Simulation summary

The initial uptake of MoF6 with no inhibitor on clean Co(0001) vs. a-Si₃N₄ bearing 4.3 NH₂/nm² and 4.3 NH/nm² (10 Pa precursor partial pressure) was studied in transition-state theory on r2SCAN+rVV10 (no better than guessing on published processes) (remark: this method missed its lab check on sticking probabilities; first steps on ideal surfaces, not a film's selectivity; one patch of a glass that a learned potential made; the slab has a lower form; this approach missed its lab check on selectivity; uptake on Co(0001) may be too high), where its log10 of the uptake rate ratio of Co(0001) to Si₃N₄ at 250 °C equals 0.2 and its log10 of the uptake rate ratio of Co(0001) to Si₃N₄ at 400 °C equals 0.8.